Calculated properties

Formula  Symmetry  Theory  Electronic DOS in a window of about ±0.4 eV centered on the Fermi energy [states/eV per atom]
CoPt2Si6  Immm  PBE  0.189